- LaF3(0001), ligand transfer F* + TaCl5 → Cl* + TaFCl4, which hands Cl to a top La atom (originally bonded to 9 F), 1.33 nm² cell: ωB97M-V//r²SCAN+rVV10 (remark: r2SCAN+rVV10 missed its lab check on barriers; a higher saddle may lie on the way; a lower path may exist; other bonds change too; the saddle may be that of another motion) activation barrier (from the adsorbed state) 0.73 eV, transition-state energy (relative to the separated reactants) -1.29 eV, reverse barrier (from the adsorbed products) 1.31 eV, overall barrier (largest rise from any state to a later one, desorption included) 2.06 eV